According to r2SCAN, a Ga atom (neighbours O at 1.84, 1.85, 1.86 and 1.95 Å; nearest metal Ga at 2.95 Å; 2.09 Å from the defect) at an O vacancy (charge +1; the missing O was bonded to 4 Ga; nearest metals Ga at 1.7 Å, Ga at 2.1 Å, Ga at 2.2 Å, Ga at 2.3 Å and Ga at 3.3 Å) in Ga2O3 (amorphous) (remark: not checked against measurements; a learned potential made the glass; this method's Ga and In couplings were 30 to 70% too small in two measured radicals; the isotropic part lacks core polarization; this form is never the stable one in HSE06) has a ⁶⁹Ga isotropic hyperfine coupling constant of 121 MHz, a smallest-magnitude principal value of the ⁶⁹Ga hyperfine tensor of 109 MHz, a ⁶⁹Ga HFC tensor principal value of intermediate magnitude of 111 MHz and a ⁶⁹Ga hyperfine principal value (largest in magnitude) of 144 MHz.

According to HSE06 on r²SCAN geometries, a Ga atom (neighbours O at 1.89, 1.92, 1.94 and 2.03 Å; nearest metal Ga at 2.96 Å; 1.88 Å from the defect) with the most spin in its sphere at an O vacancy (charge +1; the missing O was bonded to 3 Ga; nearest metals Ga at 1.6 Å, Ga at 1.8 Å, Ga at 1.9 Å, Ga at 3.3 Å and Zn at 3.5 Å) in amorphous Ga-Zn-O with Ga:Zn = 2:1 (remark: not checked against measurements; a learned potential made the glass; it may ionize in a larger cell; this method's Ga and In couplings were 30 to 70% too small in two measured radicals; the isotropic part lacks core polarization; this form is never the stable one in HSE06) has a ⁶⁹Ga isotropic hyperfine coupling constant of 1469 MHz, a smallest-magnitude principal value of the ⁶⁹Ga hyperfine tensor of 1422 MHz, a ⁶⁹Ga HFC tensor principal value of intermediate magnitude of 1425 MHz and a ⁶⁹Ga hyperfine principal value (largest in magnitude) of 1559 MHz.

According to r2SCAN, a Ga atom (neighbours O at 1.78, 1.81 and 1.84 Å; nearest metal Ga at 2.82 Å; 1.47 Å from the defect) at an O vacancy (charge +1; the missing O was bonded to 1 In and 2 Ga; nearest metals Ga at 1.5 Å, Ga at 2.0 Å, In at 2.5 Å, Ga at 3.3 Å and Ga at 3.6 Å) in amorphous In-Ga oxide (In:Ga = 1:5) (remark: not checked against measurements; a learned potential made the glass; this method's Ga and In couplings were 30 to 70% too small in two measured radicals; the isotropic part lacks core polarization; this form is never the stable one in HSE06) has a ⁶⁹Ga isotropic hyperfine coupling constant of 531 MHz, a smallest-magnitude principal value of the ⁶⁹Ga hyperfine tensor of 479 MHz, a ⁶⁹Ga HFC tensor principal value of intermediate magnitude of 484 MHz and a ⁶⁹Ga hyperfine principal value (largest in magnitude) of 632 MHz.

According to r2SCAN, a Ga atom (neighbours O at 1.81, 1.83, 1.89 and 1.93 Å; H at 2.04 Å; nearest metal Zn at 3.13 Å; 2.04 Å from the defect) at interstitial H (charge 0; as H on metal; nearest metals Zn at 1.8 Å, Ga at 2.0 Å, Zn at 2.7 Å, In at 3.1 Å and Ga at 3.1 Å) in InGaZnO4 quenched into the amorphous state at 270 K ps⁻¹ (remark: a learned potential made the glass; the structure isn't a minimum in HSE06; this method's Ga and In couplings were 30 to 70% too small in two measured radicals; the isotropic part lacks core polarization; this form is never the stable one in HSE06) has a ⁶⁹Ga isotropic hyperfine coupling constant of -142 MHz, a smallest-magnitude principal value of the ⁶⁹Ga hyperfine tensor of -132 MHz, a ⁶⁹Ga HFC tensor principal value of intermediate magnitude of -144 MHz and a ⁶⁹Ga hyperfine principal value (largest in magnitude) of -150 MHz.

According to HSE06 on r²SCAN geometries, a Ga atom (neighbours O at 1.82, 1.84, 1.87 and 1.88 Å; nearest metal Ga at 3.08 Å; 4.63 Å from the defect) at an O vacancy (charge +1; the missing O was bonded to 3 Ga; nearest metals Ga at 1.8 Å, Ga at 2.1 Å, Ga at 2.6 Å, Ga at 3.1 Å and Ga at 3.1 Å) in amorphous Ga-Zn-O with Ga:Zn = 5:1 (remark: not checked against measurements; a learned potential made the glass; this method's Ga and In couplings were 30 to 70% too small in two measured radicals; the isotropic part lacks core polarization; this form is never the stable one in HSE06) has a ⁶⁹Ga isotropic hyperfine coupling constant of 78.5 MHz, a smallest-magnitude principal value of the ⁶⁹Ga hyperfine tensor of 76.0 MHz, a ⁶⁹Ga HFC tensor principal value of intermediate magnitude of 76.1 MHz and a ⁶⁹Ga hyperfine principal value (largest in magnitude) of 83.4 MHz.

According to HSE06 on r²SCAN geometries, a Ga atom (neighbours O at 1.83, 1.83 and 1.88 Å; H at 1.56 Å; nearest metal Zn at 2.88 Å; 1.56 Å from the defect) at an O vacancy holding one H (charge 0; as H on metal; the missing O was bonded to 2 Ga and 1 Zn; nearest metals Ga at 1.7 Å, Zn at 1.9 Å, Ga at 1.9 Å, Ga at 2.9 Å and Zn at 3.5 Å) in amorphous In-Ga-Zn oxide (In:Ga:Zn = 1:3:2) (remark: not checked against measurements; a learned potential made the glass; this method's Ga and In couplings were 30 to 70% too small in two measured radicals; the isotropic part lacks core polarization; this form is never the stable one in HSE06) has a ⁶⁹Ga isotropic hyperfine coupling constant of 491 MHz, a smallest-magnitude principal value of the ⁶⁹Ga hyperfine tensor of 471 MHz, a ⁶⁹Ga HFC tensor principal value of intermediate magnitude of 472 MHz and a ⁶⁹Ga hyperfine principal value (largest in magnitude) of 529 MHz.

At the r2SCAN level, a Ga atom (neighbours O at 1.80, 1.83, 1.84 and 1.90 Å; nearest metal Zn at 2.77 Å; 3.07 Å from the defect) at an O vacancy (charge +1; the missing O was bonded to 1 Ga and 3 Zn; nearest metals Zn at 2.1 Å, Zn at 2.2 Å, Zn at 2.5 Å, Ga at 2.5 Å and Ga at 3.1 Å) in a-In–Ga–Zn–O with cation ratio In:Ga:Zn = 1:3:6 (remark: not checked against measurements; a learned potential made the glass; this method's Ga and In couplings were 30 to 70% too small in two measured radicals; the isotropic part lacks core polarization; this form is never the stable one in HSE06) shows a ⁶⁹Ga isotropic hyperfine coupling constant of 35.8 MHz, a smallest-magnitude principal value of the ⁶⁹Ga hyperfine tensor of 30.2 MHz, a ⁶⁹Ga HFC tensor principal value of intermediate magnitude of 31.5 MHz and a ⁶⁹Ga hyperfine principal value (largest in magnitude) of 45.7 MHz.

At the r2SCAN level, a Ga atom (neighbours O at 1.85, 1.86 and 1.89 Å; nearest metal Ga at 2.99 Å; 1.91 Å from the defect) with the most spin in its sphere at an O vacancy (charge +1; the missing O was bonded to 3 Ga; nearest metals Ga at 1.9 Å, Ga at 2.0 Å, Ga at 2.5 Å, In at 3.2 Å and Ga at 3.3 Å) in amorphous In-Ga-O with In:Ga = 1:2 (remark: not checked against measurements; a learned potential made the glass; it may ionize in a larger cell; this method's Ga and In couplings were 30 to 70% too small in two measured radicals; the isotropic part lacks core polarization; this form is never the stable one in HSE06) shows a ⁶⁹Ga isotropic hyperfine coupling constant of 2688 MHz, a smallest-magnitude principal value of the ⁶⁹Ga hyperfine tensor of 2621 MHz, a ⁶⁹Ga HFC tensor principal value of intermediate magnitude of 2622 MHz and a ⁶⁹Ga hyperfine principal value (largest in magnitude) of 2820 MHz.

At the HSE06 on r²SCAN geometries level, a Ga atom (neighbours O at 1.84, 1.86, 1.90, 1.97 and 2.24 Å; nearest metal Zn at 2.95 Å; 4.84 Å from the defect) at an O vacancy (charge +1; the missing O was bonded to 2 Ga and 1 Zn; nearest metals Ga at 1.7 Å, Zn at 2.0 Å, Ga at 2.6 Å, Zn at 3.4 Å and Ga at 3.5 Å) in a-In–Ga–Zn–O with cation ratio In:Ga:Zn = 1:2:1 (remark: not checked against measurements; a learned potential made the glass; this method's Ga and In couplings were 30 to 70% too small in two measured radicals; the isotropic part lacks core polarization; this form is never the stable one in HSE06) shows a ⁶⁹Ga isotropic hyperfine coupling constant of 85.0 MHz, a smallest-magnitude principal value of the ⁶⁹Ga hyperfine tensor of 82.0 MHz, a ⁶⁹Ga HFC tensor principal value of intermediate magnitude of 82.0 MHz and a ⁶⁹Ga hyperfine principal value (largest in magnitude) of 92.0 MHz.

At the r2SCAN level, a Ga atom (neighbours O at 1.84, 1.85 and 1.87 Å; nearest metal Zn at 2.58 Å; 1.48 Å from the defect) with the most spin in its sphere at an O vacancy (charge +1; the missing O was bonded to 2 Ga and 1 Zn; nearest metals Ga at 1.5 Å, Ga at 2.0 Å, Zn at 2.1 Å, Ga at 3.3 Å and Ga at 3.4 Å) in amorphous Ga-Zn-O with Ga:Zn = 1:1 (remark: not checked against measurements; a learned potential made the glass; this method's Ga and In couplings were 30 to 70% too small in two measured radicals; the isotropic part lacks core polarization; this form is never the stable one in HSE06) shows a ⁶⁹Ga isotropic hyperfine coupling constant of 1373 MHz, a smallest-magnitude principal value of the ⁶⁹Ga hyperfine tensor of 1296 MHz, a ⁶⁹Ga HFC tensor principal value of intermediate magnitude of 1300 MHz and a ⁶⁹Ga hyperfine principal value (largest in magnitude) of 1523 MHz.

At the r2SCAN level, a Ga atom (neighbours O at 1.87, 1.88, 1.88, 1.93 and 2.11 Å; nearest metal Ga at 3.12 Å; 5.09 Å from the defect) at an O vacancy holding one H (charge 0; as H on metal; the missing O was bonded to 3 In and 1 Ga; nearest metals In at 1.6 Å, Ga at 2.2 Å, In at 2.3 Å, In at 3.3 Å and Ga at 3.6 Å) in amorphous In-Ga-O with In:Ga = 1:1 (remark: not checked against measurements; a learned potential made the glass; this method's Ga and In couplings were 30 to 70% too small in two measured radicals; the isotropic part lacks core polarization; this form is never the stable one in HSE06) shows a ⁶⁹Ga isotropic hyperfine coupling constant of 26.6 MHz, a smallest-magnitude principal value of the ⁶⁹Ga hyperfine tensor of 24.6 MHz, a ⁶⁹Ga HFC tensor principal value of intermediate magnitude of 25.0 MHz and a ⁶⁹Ga hyperfine principal value (largest in magnitude) of 30.2 MHz.

According to HSE06 on r²SCAN geometries, a Ga atom (neighbours O at 1.85, 1.86 and 1.88 Å; nearest metal Zn at 2.89 Å; 1.75 Å from the defect) with the most spin in its sphere at an O vacancy holding one H (charge 0; as H on metal; the missing O was bonded to 1 Ga and 3 Zn; nearest metals Ga at 1.7 Å, Zn at 2.1 Å, Zn at 2.1 Å, Zn at 2.5 Å and Ga at 3.2 Å) in amorphous Ga-Zn-O with Ga:Zn = 1:5 (remark: not checked against measurements; a learned potential made the glass; this method's Ga and In couplings were 30 to 70% too small in two measured radicals; the isotropic part lacks core polarization; this form is never the stable one in HSE06) has a ⁶⁹Ga isotropic hyperfine coupling constant of 2228 MHz, a smallest-magnitude principal value of the ⁶⁹Ga hyperfine tensor of 2150 MHz, a ⁶⁹Ga HFC tensor principal value of intermediate magnitude of 2153 MHz and a ⁶⁹Ga hyperfine principal value (largest in magnitude) of 2382 MHz.